First-principles data

the gas-phase reaction Al(iBu)Cl2 → AlCl2 + iBu
functional: CCSD(T)//PBE0-D3(BJ)
remark: not checked against measurements
bond dissociation enthalpy, ΔH_298: 334.6 kJ mol⁻¹

cyclo[C(CH₂CH₃)(SiCl₂)CHCHCHCH]* → cyclo[C(CH₂CH₃)(SiCl)CHCHCHCH]* + Cl* on δ-Ni₂Si(100) with Ni termination, lattice axes ordered b < a < c
functional: optB88-vdW//rev-vdW-DF2
remark: not checked against measurements
ΔE_r (each adsorbed species calculated separately): 0.04 eV

bare Al(110) following sulfur adsorption, 2.2 × 10¹⁴ cm⁻² S added, removal of one surface atom as Al(g), 0.90 nm² slab cell
functional: RPBE//r2SCAN+rVV10
remark: not checked against measurements; an upper bound
lowest removal energy found among the sites, with any ligands supplied by the surface: 3.10 eV

amorphous InGaZnO4 of low density (5.24 g/cm³), Ga atom (bonded to 4 O; 3.42 Å from the defect) at interstitial H (charge -1; as H on metal; nearest metals Ga at 1.6 Å, In at 2.7 Å, Ga at 2.7 Å, Ga at 2.9 Å and Zn at 2.9 Å)
functional: r2SCAN meta-GGA
remark: such values missed their lab check; a learned potential made the glass; usually not the lowest form at this charge
quadrupole interaction constant C_Q of the ⁷¹Ga nucleus: -7.4 MHz
asymmetry parameter of the nuclear quadrupole interaction: 0.17

x = 1.5 composition of a-SiOₓ modeled by Si₄₄O₆₆, one H2O molecule, deepest energy well in a single cell, centered 2.69 Å from the closest atom of the undisturbed matrix, with a closest contact of 1.88 Å between H and O
functional: r2SCAN+rVV10
remark: not checked against measurements; the glass is a bond-switching model
solution energy E_sol (gas-phase reference, negative = bound): -0.67 eV
vibrational zero-point contribution to the solution energy E_sol: 0.09 eV

β-Si₃N₄ (0001) surface with NH₂ and NH densities of 6.0 and 6.0 nm⁻², respectively, reaction N-Ta(NMe2)4* + NH3 → N-Ta(NH2)(NMe2)3* + HNMe2 (co-reactant's ligand exchange; following N-H* + Ta(NMe2)5 → N-Ta(NMe2)4* + HNMe2; the grafted Ta is bonded to one NH of the surface), in-plane supercell area 1.50 nm²
functional: transition-state theory on RPBE//r2SCAN+rVV10
remark: r2SCAN+rVV10 missed its lab check on barriers
log10 of the gas-surface reaction rate in s⁻¹ per free site at a reactant gas pressure of 1 Torr and 100 °C: -16.4
log10 of the gas-surface reaction rate in s⁻¹ per free site at a reactant gas pressure of 1 Torr and 200 °C: -12.6
log10 of the gas-surface reaction rate in s⁻¹ per free site at a reactant gas pressure of 1 Torr and 300 °C: -10.1
log10 of the gas-surface reaction rate in s⁻¹ per free site at a reactant gas pressure of 1 Torr and 400 °C: -8.3

monoclinic ZrO₂, Hᵢ, charge 0, spin 1/2, about C1 symmetry, nucleus: Zr with 7 O at 2.05 to 2.30 Å, 5.71 Å from the atom with the most spin
functional: DD-PBE0 on HSE06 geometries
remark: this charge is never the stable one
net spin within the atom's Voronoi cell: 0.008 electrons

the gas-phase reaction CHCCHCHCHO → CHCHCCH + HCO
functional: rev-vdW-DF2//PBE0-D3(BJ)
remark: not checked against measurements
reaction enthalpy at 298 K: 411.9 kJ mol⁻¹

reaction Pt(MeCp)(CH3)3(g) + SiH2I2(g) → PtSi(s) + cyclo[C(CH2)CHCHCHCH](g) + 3/2 C2H4(g) + 2 H2(g) + 2 HI(g)
functional: CCSD(T) with measured sublimation enthalpies and rev-vdW-DF2's formation energy of the solid
enthalpy change of the reaction at 298 K: 0.80 eV

thermal ALD cycle NbCl₅ → purge → SiH₃Cl → purge for NbSi₂ on the Si-terminated (101̄2) surface of NbSi₂, doses: 10 Pa for 2 s then 100 Pa for 10 s, with 5 s purges
functional: a mean-field microkinetic model on rev-vdW-DF2 (worse than guessing on published processes)
remark: this model missed its lab check; some by-products' volatility is assumed; whether it grows is reversed if a metal atom can join or leave the film with one halogen; saturation is unsure, as dense layers rebuild the surface; etching; that may be false, as this functional puts deposition too far uphill; the amount may depend on the film's assumed reach
net GPC (Nb, 200 °C): -0.74 atoms/nm²
net GPC (Si, 200 °C): -1.5 atoms/nm²
net GPC (Nb, 300 °C): -5.0 atoms/nm²
net GPC (Si, 300 °C): -10 atoms/nm²
net GPC (Nb, 400 °C): -5.0 atoms/nm²
net GPC (Si, 400 °C): -10 atoms/nm²

gas-phase dissociative electron attachment e⁻ + PHMe → PMe⁻ + H
functional: PBE0-D3(BJ)//ωB97X-D3(BJ)
remark: not checked against measurements
thermochemical threshold E_th(0 K): 2.57 eV

single gas-phase pair of neutral Ne and Zr atoms, most stable electronic state found, E = 0 for the dissociated atoms
functional: scalar-relativistic MP2
remark: not checked against measurements
interaction energy at a separation of 2.6 Å: 0.341 eV
interaction energy at a separation of 2.8 Å: 0.240 eV

SiGe (F-43m) with Bi on 0.926% of the Ge sites (2.2×10²⁰ cm⁻³), ordered alloy, periodic array of neutral dopants, at the undoped r2SCAN lattice
functional: r2SCAN meta-GGA
remark: the same calculation in HSE06 missed its lab check
relative change in optical effective mass due to spin-orbit coupling for the undoped host with rigid bands at the same electron density: -1 %

adsorbate-free Ge(001)-(2×1), reaction AsH2C(CH3)3(g) → AsHC(CH3)3* + H* (dissociative adsorption) at neighbouring atoms of two dimers in one row (bare Ge and bare Ge), in-plane supercell area 2.56 nm²
functional: r2SCAN+rVV10
difference in zero-point energy between the transition state and the adsorbed state: -0.11 eV
zero-point correction to E_TS, with the separated reactants as the zero of energy: -0.08 eV
zero-point energy correction to the adsorption energy before reaction: 0.02 eV
ΔZPE of reaction (separated reactants → product): 0.00 eV

gas-phase ion-pair formation e⁻ + MoCl4(OiPr) → MoCl4⁻ + OiPr⁺ (rearranged) + e⁻
functional: ωB97M-V//ωB97X-D3(BJ)
remark: not checked against measurements; far from the other functionals
thermochemical threshold E_th(0 K): 4.96 eV

cubic BP, Nᵢ, μ_i = μ_i(pure element) for every species
functional: rev-vdW-DF2 with HSE06 band edges
remark: a lower state may be missing; not checked against measurements
formation energy for E_F in the middle of the band gap: 3.63 eV
q minimizing the formation energy E_f(q) at E_F = E_g/2 above the VBM: 1 e